First-principles data

At the PBEsol level, neutral V_Co (site 1 of 6) in monoclinic Co12MoNbTa2 (space group C2) (32-atom cell, chemical potentials of the pure elements) shows a ΔEf of 2.07 eV.
At the HSE06 level, neutral Ga_As in trigonal AsGa4NP2 (space group P3m1) (32-atom cell, chemical potentials of the pure elements) (remark: doubtful: it includes the strain energy of another functional's geometry) shows a ΔEf of 1.76 eV.
According to r²SCAN+rVV10, neutral Sb_Ge (6-fold site) in monoclinic Ge2SSb4Te7 (space group Cm) (42-atom cell, chemical potentials of the pure elements) has a ΔEf of 0.17 eV.
At the SOGGA level, neutral V_Ga (site 6 of 7) in monoclinic As6Ga7P (space group Cm) (42-atom cell, chemical potentials of the pure elements) (remark: doubtful: it includes the strain energy of another functional's geometry) shows a ΔEf of 3.11 eV.
At the PBEsol level, neutral V_Zr (site 1 of 3) in trigonal HfP2Sb2Zr3 (space group P3m1) (32-atom cell, chemical potentials of the pure elements) shows a ΔEf of 4.04 eV.
According to r2SCAN, neutral Zn_Ge in tetragonal Cu9GeZn2 (space group P4/mmm) (48-atom cell, chemical potentials of the pure elements) has a ΔEf of -0.35 eV.
According to PBEsol, neutral Y_Ga in rhombohedral Al3Ga3Y2 (space group R-3m) (32-atom cell, chemical potentials of the pure elements) has a ΔEf of 0.32 eV.
At the r²SCAN+D3(BJ)-ATM level, neutral V_Fr (next to 6 Br) in cubic Br3ClFr4 (space group Pm-3m) (32-atom cell, chemical potentials of the pure elements) (remark: doubtful: it includes the strain energy of another functional's geometry) shows a ΔEf of 5.30 eV.
At the AM05 level, neutral V_Al in rhombohedral AlCaGaIr (space group R3m) (52-atom cell, chemical potentials of the pure elements) (remark: doubtful: it includes the strain energy of another functional's geometry) shows a ΔEf of 2.39 eV.
According to LDA, neutral V_K (19-fold site) in orthorhombic Ga3K (space group F222) (24-atom cell, K-rich growth conditions) has a ΔEf of 1.10 eV.
At the HSE06 level, neutral V_Bi (site 1 of 3) in monoclinic Bi5S7 (space group C2/m) (36-atom cell, Bi-rich growth conditions) (remark: doubtful: it includes the strain energy of another functional's geometry) shows a ΔEf of -1.50 eV.
According to WC, neutral V_S (next to 1 Au and 3 Cr) in cubic AuCr4GaS8 (space group F-43m) (28-atom cell, chemical potentials of the pure elements) (remark: not the ground state; doubtful: it includes the strain energy of another functional's geometry) has a ΔEf of 3.28 eV.
According to mBEEF, a neutral La-on-Ca antisite (site 1 of 2) in Ca3Mg4La (space group P4/mmm) (32-atom cell, from the pure elements) (remark: doubtful: it includes the strain energy of another functional's geometry) has a ΔEf of -0.18 eV.
At the MACE-MPA-0 (machine-learned potential) level, neutral V_Ca in tetragonal Br3CaSbSr2 (space group P4/mmm) (28-atom cell, chemical potentials of the pure elements) shows a ΔEf of 2.20 eV.
At the r2SCAN level, neutral S_Te (next to 6 Bi) in rhombohedral Bi2Ge2S2Te3 (space group R3m) (36-atom cell, chemical potentials of the pure elements) (remark: doubtful: it includes the strain energy of another functional's geometry) shows a ΔEf of -0.38 eV.
At the r2SCAN level, neutral V_Sr (11-fold site) in triclinic Mg2Sb3Sr2 (space group P-1) (28-atom cell, chemical potentials of the pure elements) shows a ΔEf of 4.30 eV.